rhombohedral CaBiO<sub>3</sub>(11-20) slab (space group R3, #146), top layer 2 O, then O, from the bulk band edges
functional: r2SCAN meta-GGA
IP: 5.60 eV

Nb<sub>5</sub>Se<sub>2</sub>Te<sub>2</sub> (space group I4/m, #87), random substitutional alloy
functional: r2SCAN meta-GGA
energy of mixing: 16.2 meV atom⁻¹
regular solution parameter Ω: 0.146 eV per shared site
calculated density: 7.86 g/cm^3
deviation from Vegard's law, (V − V<sub>Vegard</sub>)/V<sub>Vegard</sub>: 0.3 %

DyMo6S8 (space group R-3), (11-20) surface, ending in half a plane of S over half a plane of S and Mo
functional: r2SCAN meta-GGA
work function: 5.22 eV

Sc3Ir4Al (space group Pmmm), (010) surface, ending in Sc2Ir2 over ScIr2Al
functional: r2SCAN meta-GGA
work function: 4.23 eV

monoclinic HfO<sub>2</sub> (space group P2<sub>1</sub>/c, #14), W<sub>Hf</sub>–Ca<sub>Hf</sub> complex
functional: r2SCAN meta-GGA
binding energy E<sub>b</sub> (Ca<sub>Hf</sub><sup>2-</sup> + W<sub>Hf</sub><sup>2+</sup> ⇌ (Ca<sub>Hf</sub>-W<sub>Hf</sub>)<sup>0</sup>, energy cost of separating the pair): 1.16 eV
binding energy E<sub>b</sub> (Ca<sub>Hf</sub><sup>2-</sup> + W<sub>Hf</sub><sup>+</sup> ⇌ (Ca<sub>Hf</sub>-W<sub>Hf</sub>)<sup>-</sup>, energy cost of separating the pair): 0.66 eV
binding energy E<sub>b</sub> (Ca<sub>Hf</sub><sup>2-</sup> + W<sub>Hf</sub><sup>0</sup> ⇌ (Ca<sub>Hf</sub>-W<sub>Hf</sub>)<sup>2-</sup>, energy cost of separating the pair): 0.17 eV
binding energy E<sub>b</sub> (Ca<sub>Hf</sub><sup>2-</sup> + W<sub>Hf</sub><sup>-</sup> ⇌ (Ca<sub>Hf</sub>-W<sub>Hf</sub>)<sup>3-</sup>, energy cost of separating the pair): -0.29 eV

hexagonal Y<sub>2</sub>O<sub>2</sub>S (space group P-3m1, #164), N<sub>S</sub> defect
functional: r2SCAN with HSE06 band edges
number of unpaired electrons (q = +1): 2
number of unpaired electrons (q = 0): 1
number of unpaired electrons (q = -1): 0.00

orthorhombic Bi<sub>3</sub>B<sub>5</sub>O<sub>12</sub> (space group Pnma, #62), N<sub>O</sub> defect, Wyckoff 4c, x = 0.28, y = 0.25, z = 0.55
functional: HSE06 hybrid DFT
transition level ε(2+/3+) measured from the VBM: 0.09 eV
transition level ε(2+/3+) measured down from the CBM: 4.61 eV
transition level ε(+/2+) measured from the VBM: 1.36 eV
transition level ε(+/2+) measured down from the CBM: 3.34 eV
transition level ε(-/+) measured from the VBM: 1.43 eV
transition level ε(-/+) measured down from the CBM: 3.27 eV

trigonal Mg<sub>2</sub>ZnP<sub>2</sub> (space group P3m1, #156), H<sub>i</sub> defect
functional: r2SCAN with HSE06 band edges
transition level ε(-/+) measured from the VBM: 1.10 eV
transition level ε(-/+) measured down from the CBM: 0.55 eV